Simulation summary

| compound | space group | functional | result |
|---|---|---|---|
| TaMoN | P4/nmm | r2SCAN meta-GGA | absorptive part of the interband relative permittivity at 0.5 eV 9.3; absorptive part of the interband relative permittivity at 0.75 eV 7.6; absorptive part of the interband relative permittivity at 1 eV 9.1; absorptive part of the interband relative permittivity at 1.25 eV 25; absorptive part of the interband relative permittivity at 1.5 eV 33; absorptive part of the interband relative permittivity at 2 eV 18 |
| tetragonal Au4CuMg2 | #139 | r2SCAN meta-GGA | absorptive part of the interband relative permittivity at 3 eV 6.1; absorptive part of the interband relative permittivity at 5 eV 4.3 |
| Ag5Zn2In2 | P-1 | r2SCAN meta-GGA | absorptive part of the interband relative permittivity at 0.5 eV 129; absorptive part of the interband relative permittivity at 0.75 eV 82; absorptive part of the interband relative permittivity at 1 eV 51; absorptive part of the interband relative permittivity at 1.25 eV 37; absorptive part of the interband relative permittivity at 1.5 eV 28; absorptive part of the interband relative permittivity at 2 eV 16 |
| orthorhombic Ga4Mg4La3 | #71 | r2SCAN meta-GGA | absorptive part of the interband relative permittivity at 3 eV 9.6; absorptive part of the interband relative permittivity at 5 eV 6.5 |
| orthorhombic NbTa2ZrB4 | #25 | r2SCAN meta-GGA | absorptive part of the interband relative permittivity at 3 eV 15; absorptive part of the interband relative permittivity at 5 eV 13 |
| La3Ir4Zn4 | Immm | r2SCAN meta-GGA | absorptive part of the interband relative permittivity at 3 eV 15; absorptive part of the interband relative permittivity at 5 eV 6.9 |
| HfTiMnCo | F-43m | r2SCAN meta-GGA | absorptive part of the interband relative permittivity at 0.5 eV 52; absorptive part of the interband relative permittivity at 0.75 eV 50; absorptive part of the interband relative permittivity at 1 eV 39; absorptive part of the interband relative permittivity at 1.25 eV 30; absorptive part of the interband relative permittivity at 1.5 eV 26; absorptive part of the interband relative permittivity at 2 eV 25 |
| orthorhombic Al2LaCa | #38 | r2SCAN meta-GGA | absorptive part of the interband relative permittivity at 3 eV 6.3; absorptive part of the interband relative permittivity at 5 eV 6.9 |